DFT results

crystal	space group	case	method	electron affinity χ [eV]
4H-Ge(10-11) surface	-	10.9 Å film, hydrogen-capped	vdW-DF2	4.28
KGdTe4(100) surface	P4/nbm	6.7 Å film	r²SCAN	4.05